First-principles data

Q: What does hybrid DFT (HSE06) give for substitutional Cl at the O site in amorphous InGaZnO4 quenched at 3 K/ps (remark: a learned potential made the glass; not checked against measurements)?
A: The site-to-site standard deviation of the oxygen vacancy filling energy (from ½Cl2, charge 0 → +1, E_F at the conduction band minimum) is 0.58 eV and the site-to-site standard deviation of the oxygen vacancy filling energy (from ½Cl2, charge +2 → +1, E_F at the conduction band minimum) is 0.72 eV.